DFT results

Compound & System & Theory & Remark & Result \\
\hline
non-crystalline Ga-Zn oxide of metal composition Ga:Zn = 1:5 & Zn atom (with a share of the trapped electrons; neighbours O at 1.91, 1.97 and 2.25 Å; nearest metal Zn at 2.49 Å; 4.9 Å from the defect) at interstitial H (charge -1; as a hydroxyl; nearest metals Zn at 2.5 Å, Zn at 2.5 Å, Zn at 2.8 Å, Zn at 2.9 Å and Ga at 3.0 Å) & HSE06 ΔSCF on r2SCAN geometries & not checked against measurements; a learned potential made the glass; metals trap two of the electrons, and in HSE06 such forms are almost never as stable as charge +1; includes a lasting rearrangement of the glass; without the cell's charged background, about 0.2 eV higher per unit of positive charge & E$_{B}$(Zn 2p) − ⟨E$_{B}$(Zn 2p, defect-free film)⟩ 0.17 eV \\
non-crystalline In-Zn oxide of metal composition In:Zn = 1:2 & Zn atom (neighbours O at 1.94, 2.04 and 2.05 Å; H at 1.61 Å; nearest metal Zn at 3.05 Å; 1.61 Å from the defect) at two interstitial H from a split H2 (charge 0; as one H on metal and a hydroxyl; the metals nearest to either H are Zn at 1.6 Å, Zn at 2.4 Å, Zn at 2.4 Å, Zn at 2.5 Å and In at 2.6 Å) & LAK ΔSCF on r2SCAN geometries & not checked against measurements; a learned potential made the glass & E$_{B}$(Zn 2p) − ⟨E$_{B}$(Zn 2p, defect-free film)⟩ -0.24 eV \\
amorphous oxide with a metal composition of In:Ga:Zn = 2:1:1 & nearest metal to an H on metal at an O vacancy holding two H (charge 0) & r2SCAN ΔSCF & not checked against measurements; a learned potential made the glass & average Zn 2p binding energy shift for 4 sites occupied by Zn, with respect to the Zn average in the defect-free film 0.36 eV; minimum Zn 2p core-level shift (CLS) across 4 Zn sites, referenced to the mean Zn binding energy in the defect-free film 0.17 eV; Zn 2p BE shift vs. the defect-free film's Zn mean (highest of 4 sites occupied by Zn) 0.54 eV; 1σ of the Zn 2p CLS (N = 4 sites with Zn as that atom) 0.15 eV \\
amorphous oxide with a metal composition of In:Ga:Zn = 1:3:6 & Zn atom (neighbours O at 1.94, 1.97 and 2.05 Å; H at 1.62 Å; nearest metal Ga at 3.10 Å; 1.62 Å from the defect) at an O vacancy with one H 3.6 Å away (charge -1; as H on metal; the missing O was bonded to 4 Zn; the metals nearest to the vacant site are Zn at 1.6 Å, In at 1.6 Å, Zn at 1.9 Å, Zn at 3.3 Å and Zn at 3.5 Å) & HSE06 ΔSCF on r2SCAN geometries & not checked against measurements; a learned potential made the glass; metals trap two of the electrons, and in HSE06 such forms are almost never as stable as charge +1; without the cell's charged background, about 0.2 eV higher per unit of positive charge & E$_{B}$(Zn 2p) − ⟨E$_{B}$(Zn 2p, defect-free film)⟩ -0.17 eV \\
non-crystalline Ga-Zn oxide of metal composition Ga:Zn = 1:1 & Zn atom (neighbours O at 2.02, 2.02 and 2.08 Å; H at 1.58 Å; nearest metal Ga at 2.84 Å; 1.58 Å from the defect) at interstitial H (charge -1; as H on metal; nearest metals Zn at 1.6 Å, Zn at 1.8 Å, Ga at 3.1 Å, Ga at 3.2 Å and Zn at 3.3 Å) & LAK ΔSCF on r2SCAN geometries & not checked against measurements; a learned potential made the glass; usually not the lowest form at this charge; without the cell's charged background, about 0.2 eV higher per unit of positive charge & E$_{B}$(Zn 2p) − ⟨E$_{B}$(Zn 2p, defect-free film)⟩ 0.56 eV \\
wurtzite AlN & V$_{\mathrm{N}}$-Zn$_{\mathrm{Al}}$ complex, charge -2, atom: Zn with 3 N at 2.07 to 2.20 Å and 1 Al at 2.62 Å, part of the defect & PBEsol ΔSCF on r2SCAN geometries & such values missed their lab check, which had only other elements & ΔE$_{B}$(Zn 2p) relative to Zn_Al (q = -1) -0.51 eV \\
amorphous InGaZnO4 of low density (5.53 g/cm³) & metal atom (of those within 4 Å) whose 1s level changes most at an O vacancy (charge +2) & r2SCAN ΔSCF & not checked against measurements; a learned potential made the glass; without the cell's charged background, about 0.2 eV higher per unit of positive charge; some sites include a lasting rearrangement of the glass & Zn 2p ⟨ΔE$_{b}$⟩ over the 3 sites with bonds to 4 O (zero at the mean Zn binding energy of the film without defects) 0.33 eV \\
amorphous oxide with a metal composition of In:Ga:Zn = 10:1:1 & Zn atom (neighbours O at 1.94, 1.94, 1.96 and 2.17 Å; nearest metal In at 2.97 Å; 2.18 Å from the defect) at an O vacancy (charge +2; the missing O was bonded to 2 In and 2 Zn; nearest metals Zn at 2.2 Å, In at 2.3 Å, In at 2.5 Å, Zn at 2.5 Å and In at 3.4 Å) & LAK ΔSCF on r2SCAN geometries & not checked against measurements; a learned potential made the glass; without the cell's charged background, about 0.2 eV higher per unit of positive charge & E$_{B}$(Zn 2p) − ⟨E$_{B}$(Zn 2p, defect-free film)⟩ 0.39 eV \\
amorphous In-Zn oxide (In:Zn = 5:1) & Zn atom (neighbours O at 1.91, 1.93, 1.93 and 2.04 Å; nearest metal In at 2.76 Å), defect-free, quenched sample 4 & LAK ΔSCF on r2SCAN geometries & not checked against measurements; a learned potential made the glass & E$_{B}$(Zn 2p) − ⟨E$_{B}$(Zn 2p, defect-free film)⟩ -0.04 eV \\
amorphous oxide with a metal composition of In:Ga:Zn = 1:1:2 & Zn atom (neighbours O at 1.90, 2.01 and 2.07 Å; H at 1.68 Å; nearest metal Zn at 2.63 Å; 1.68 Å from the defect) at interstitial H (charge -1; as H on metal; nearest metals Zn at 1.7 Å, Zn at 1.8 Å, Zn at 2.8 Å, Zn at 3.0 Å and In at 3.0 Å) & HSE06 ΔSCF on r2SCAN geometries & not checked against measurements; a learned potential made the glass; usually not the lowest form at this charge; without the cell's charged background, about 0.2 eV higher per unit of positive charge & E$_{B}$(Zn 2p) − ⟨E$_{B}$(Zn 2p, defect-free film)⟩ -0.55 eV \\
zinc-blende ZnSe & Al$_{\mathrm{Zn}}$ defect, charge +1, atom: Zn with 4 Se at 2.44 to 2.51 Å, 4.0 Å from the defect & PBEsol ΔSCF on r2SCAN geometries & such values missed their lab check, which had only other elements & Zn 2p binding energy shift with respect to the pristine bulk 0.37 eV \\
amorphous In$_{3}$GaZn$_{2}$O$_{8}$ capped with amorphous HfO$_{2}$ & Zn atom (bonded to 4 O at 1.89 to 1.98 Å; 3.9 Å from the defect's centre; 0.3 Å into the amorphous In3GaZn2O8 from the interface) at interstitial O (charge 0; 0.4 Å into the amorphous In3GaZn2O8 from the interface) in a stack & PBEsol ΔSCF on HSE06 geometries & atoms' shifts narrowly missed their lab check; one small model of the interface & Zn 2p BE shift vs. the same atom without the defect -0.07 eV; contribution of initial-state effects to the zinc 2p XPS shift compared with the same atom without the defect -0.08 eV; ΔE$_{B}$^final(Zn 2p), screening term only, vs. the same atom without the defect 0.01 eV \\